DFT results

According to ωB97M-V/SMD//B3LYP-D4, the aqueous cleavage of the Si-O bond of Si(OH)3-OAs(OH)2 (a cluster model of arsenic-doped oxide) by H3PO4 with H3O⁺ (microsolvated by 3 additional H2O, c(preassociated etchant) = 1 mol/L, associative path) (remark: this method missed its lab check; the change with temperature is unreliable) has an activation free energy at 80 °C (largest rise from the reactants or any earlier minimum) of 70.6 kJ mol⁻¹, a log₁₀(k_TST/s⁻¹) per bond (80 °C, [preassociated etchant] = 1 M) of 2.4, an activation free energy at 160 °C (largest rise from the reactants or any earlier minimum) of 88.5 kJ mol⁻¹ and a log₁₀(k_TST/s⁻¹) per bond (160 °C, [preassociated etchant] = 1 M) of 2.3.

According to ωB97M-V/SMD//B3LYP-D4, the B(NH2)2–NHB(NH2)2 cluster model of boron nitride with its B–N bond cleaved by acid hydrolysis with H3O⁺ in aqueous solution (3 additional explicit H₂O, etchant at 1 mol L⁻¹, associative reaction path) (remark: this method missed its lab check; the change with temperature is unreliable; probably overstates the barrier, as another protonated group would leave first) has an activation free energy at 80 °C (largest rise from the reactants or any earlier minimum) of 50.3 kJ mol⁻¹, a common logarithm of the transition-state theory (TST) rate per bond per second in 1 molar etchant at 80 °C of 5.4, an activation free energy at 160 °C (largest rise from the reactants or any earlier minimum) of 52.3 kJ mol⁻¹ and a common logarithm of the transition-state theory (TST) rate per bond per second in 1 molar etchant at 160 °C of 6.6.

At the ωB97M-V/SMD//B3LYP-D4 level, Zn–O cleavage by HCl(aq) in Zn(OH)(H2O)2–OGa(OH)2(H2O) (In, Ga, Zn or Sn oxide model cluster, e.g. for IGZO or ITO) (pathway with the new ligand coordinating to the metal first, 3 additional explicit waters, preformed etchant complex at 1 mol/L) (remark: this method missed its lab check; the change with temperature is unreliable; the metal has fewer neighbors than in many solids, so may react far more easily than its film; the metal may hold too few waters; ωB97M-V's barriers on metals are below measured ones; forms with a further bridge, which can be much lower, were left out) shows an activation free energy at 80 °C (largest rise from the reactants or any earlier minimum) of 21.6 kJ mol⁻¹.

At the ωB97M-V/SMD//B3LYP-D4 level, the Zn-Te hydrolysis step in acidic wet etching of ZnTe (modeled by the Zn(OH)(H2O)2-TeH cluster) with aqueous H3O⁺ (3 additional explicit water molecules, 1 M etchant, hydrolysis) (remark: this method missed its lab check; the change with temperature is unreliable; the metal has fewer neighbors than in many solids, so may react far more easily than its film; the metal may hold too few waters; ωB97M-V's barriers on metals are below measured ones) shows an activation free energy at 80 °C (largest rise from the reactants or any earlier minimum) of 40.0 kJ mol⁻¹, a common logarithm of the transition-state theory (TST) rate per bond per second in 1 molar etchant at 80 °C of 7.0, an activation free energy at 160 °C (largest rise from the reactants or any earlier minimum) of 39.4 kJ mol⁻¹ and a common logarithm of the transition-state theory (TST) rate per bond per second in 1 molar etchant at 160 °C of 8.2.

At the ωB97M-V/SMD//B3LYP-D4 level, the aqueous cleavage of the Sn-O bond of Sn(OH)3-OSn(OH)2CH3 (a cluster model of a tin-oxo resist) by acid hydrolysis with H3O⁺ (3 further explicit waters, etchant at 1 mol/L, hydrolysis) (remark: this method missed its lab check; the change with temperature is unreliable; the metal has fewer neighbors than in many solids, so may react far more easily than its film; the metal may hold too few waters; ωB97M-V's barriers on metals are below measured ones; forms with a further bridge, which can be much lower, were left out) shows an activation free energy at 80 °C (largest rise from the reactants or any earlier minimum) of 36.7 kJ mol⁻¹, a common logarithm of the transition-state theory (TST) rate per bond per second in 1 molar etchant at 80 °C of 7.4, an activation free energy at 160 °C (largest rise from the reactants or any earlier minimum) of 39.4 kJ mol⁻¹ and a common logarithm of the transition-state theory (TST) rate per bond per second in 1 molar etchant at 160 °C of 8.2.

According to ωB97M-V/SMD//B3LYP-D4, aqueous Si-N acid hydrolysis of SiF3-NHSiH3 (SiN cluster model) with H3O⁺ (no further explicit solvent waters, etchant at 1 M, associative pathway) (remark: this method missed its lab check; the change with temperature is unreliable; with so few waters the barrier may be far off; ωB97M-V's Si-N barriers are far below those from measured etch rates) has an activation free energy at 80 °C (largest rise from the reactants or any earlier minimum) of 90.3 kJ mol⁻¹, a common logarithm of the transition-state theory (TST) rate per bond per second in 1 molar etchant at 80 °C of -0.5, an activation free energy at 160 °C (largest rise from the reactants or any earlier minimum) of 93.1 kJ mol⁻¹ and a common logarithm of the transition-state theory (TST) rate per bond per second in 1 molar etchant at 160 °C of 1.7.

According to ωB97M-V/SMD//B3LYP-D4, the Si(OH)F-Si bond along an edge of a ten-atom silicon cage with H caps, as on Si(100), under aqueous peracetic acid/HF oxidation (stepwise oxidation by 1 molar preassociated etchant with 3 added explicit waters) (remark: this method missed its lab check; the change with temperature is unreliable) has an activation free energy at 80 °C (largest rise from the reactants or any earlier minimum) of 71.8 kJ mol⁻¹ and a log₁₀(k_TST/s⁻¹) per bond (80 °C, [preassociated etchant] = 1 M) of 2.3.

According to ωB97M-V/SMD//B3LYP-D4, Zr–O bond cleavage in Zr(OH)3-OZr(OH)3 (a cluster model of ZrO2) by H3PO4 in aqueous solution (with 1 additional explicit H₂O, etchant 1 mol/L, path beginning with the incoming ligand binding to the metal) (remark: this method missed its lab check; the change with temperature is unreliable; the metal has fewer neighbors than in many solids, so may react far more easily than its film; the metal may hold too few waters; ωB97M-V's barriers on metals are below measured ones; forms with a further bridge, which can be much lower, were left out) has a ΔG‡ at 80 °C (maximum rise in G from the reactants or any prior on- or off-path minimum) of 61.2 kJ mol⁻¹, a common logarithm of the transition-state theory (TST) rate per bond per second in 1 molar etchant at 80 °C of 3.8, a ΔG‡ at 160 °C (maximum rise in G from the reactants or any prior on- or off-path minimum) of 65.1 kJ mol⁻¹ and a common logarithm of the transition-state theory (TST) rate per bond per second in 1 molar etchant at 160 °C of 5.1.

At the ωB97M-V/SMD//B3LYP-D4 level, Al–N bond cleavage in Al(OH)2(H2O)-NH2 (a cluster model of AlN) by H3PO4 in aqueous solution (with 3 extra explicit water molecules and 1 M etchant, route where the new group first attaches to the metal) (remark: this method missed its lab check; the change with temperature is unreliable; the metal has fewer neighbors than in many solids, so may react far more easily than its film; the metal may hold too few waters; ωB97M-V's barriers on metals are below measured ones) shows an activation free energy at 80 °C (largest rise from the reactants or any earlier minimum) of 42.6 kJ mol⁻¹, a common logarithm of the transition-state theory (TST) rate per bond per second in 1 molar etchant at 80 °C of 6.6, an activation free energy at 160 °C (largest rise from the reactants or any earlier minimum) of 46.9 kJ mol⁻¹ and a common logarithm of the transition-state theory (TST) rate per bond per second in 1 molar etchant at 160 °C of 7.3.

At the ωB97M-V/SMD//B3LYP-D4 level, F⁻-induced Si–Si bond scission in the silicon model cluster Si(OH)3–Si(SiH3)3 in water (3 additional explicit H₂O, etchant at 1 mol L⁻¹, associative reaction path) (remark: this method missed its lab check; the change with temperature is unreliable) shows an activation free energy at 80 °C (largest rise from the reactants or any earlier minimum) of 53.2 kJ mol⁻¹ and a common logarithm of the transition-state theory (TST) rate per bond per second in 1 molar etchant at 80 °C of 5.0.

At the ωB97M-V/SMD//B3LYP-D4 level, the aqueous oxidation of the Si-B bond of SiH2(OH)-BH3⁻ (a cluster model of boron-doped silicon) by peracetic acid with HF (+3 explicit H2O, [preassociated etchant] = 1 M, one-step oxidation) (remark: this method missed its lab check; the change with temperature is unreliable; another of the molecules may react from a side branch more easily) shows an activation free energy at 80 °C (largest rise from the reactants or any earlier minimum) of 109.4 kJ mol⁻¹ and a log₁₀(k_TST/s⁻¹) per bond (80 °C, [preassociated etchant] = 1 M) of -3.3.

At the ωB97M-V/SMD//B3LYP-D4 level, the aqueous cleavage of the Si-B bond of SiH2(OH)-BH3⁻ (a cluster model of boron-doped silicon) by acid hydrolysis with H3O⁺ (3 further explicit waters, etchant at 1 mol/L, direct path with no adduct) (remark: this method missed its lab check; the change with temperature is unreliable; probably too high, as the hydronium must stay beside the bond) shows an activation free energy at 80 °C (largest rise from the reactants or any earlier minimum) of 81.4 kJ mol⁻¹, a common logarithm of the transition-state theory (TST) rate per bond per second in 1 molar etchant at 80 °C of 0.8, an activation free energy at 160 °C (largest rise from the reactants or any earlier minimum) of 95.3 kJ mol⁻¹ and a common logarithm of the transition-state theory (TST) rate per bond per second in 1 molar etchant at 160 °C of 1.5.

At the ωB97M-V/SMD//B3LYP-D4 level, the aqueous cleavage of the Si-Si bond of SiH-Si under the dimer of a nine-atom cage cut from Si(100) and capped with H (a cluster model of silicon) by HF2⁻ (3 further explicit waters, etchant at 1 mol/L, associative path) (remark: this method missed its lab check; the change with temperature is unreliable) shows an activation free energy at 80 °C (largest rise from the reactants or any earlier minimum) of 112.3 kJ mol⁻¹ and a common logarithm of the transition-state theory (TST) rate per bond per second in 1 molar etchant at 80 °C of -3.7.

At the ωB97M-V/SMD//B3LYP-D4 level, hydrolysis of the Si–N bond in the silicon nitride cluster model SiF3-NHSiF3 by water in aqueous solution (3 additional explicit water molecules, pure water, associative mechanism) (remark: this method missed its lab check; the change with temperature is unreliable; ωB97M-V's Si-N barriers are far below those from measured etch rates) shows an activation free energy at 80 °C (largest rise from the reactants or any earlier minimum) of 35.4 kJ mol⁻¹, a log₁₀(k_TST/s⁻¹) per bond (pure H₂O, 80 °C) of 7.6, an activation free energy at 160 °C (largest rise from the reactants or any earlier minimum) of 41.2 kJ mol⁻¹ and a log₁₀(k_TST/s⁻¹) per bond (pure H₂O, 160 °C) of 8.0.

According to ωB97M-V/SMD//B3LYP-D4, the aqueous cleavage of the Mo-O bond of MoO2(OH)-OMoO2OH (a cluster model of MoO3) by HF2⁻ (no further explicit waters, etchant at 1 mol/L, a path on which the metal first binds the new group) (remark: this method missed its lab check; the change with temperature is unreliable; another path, with a much lower barrier, may be taken instead; the metal has fewer neighbors than in many solids, so may react far more easily than its film; the metal may hold too few waters; with so few waters the barrier may be far off; ωB97M-V's barriers on metals are below measured ones; forms with a further bridge, which can be much lower, were left out) has an activation free energy at 80 °C (largest rise from the reactants or any earlier minimum) of 11.7 kJ mol⁻¹ and a common logarithm of the transition-state theory (TST) rate per bond per second in 1 molar etchant at 80 °C of 11.1.

According to ωB97M-V/SMD//B3LYP-D4, the neutral hydrolysis of the B–O bond of the borosilicate glass model cluster B(OH)2–OSi(OH)3 in water (microsolvated with 1 extra H2O, in neat H2O, associative (via adduct)) (remark: this method missed its lab check; the change with temperature is unreliable) has an activation free energy at 80 °C (largest rise from the reactants or any earlier minimum) of 92.1 kJ mol⁻¹, a log₁₀(k_TST/s⁻¹) per bond (pure H₂O, 80 °C) of -0.8, an activation free energy at 160 °C (largest rise from the reactants or any earlier minimum) of 105.2 kJ mol⁻¹ and a log₁₀(k_TST/s⁻¹) per bond (pure H₂O, 160 °C) of 0.3.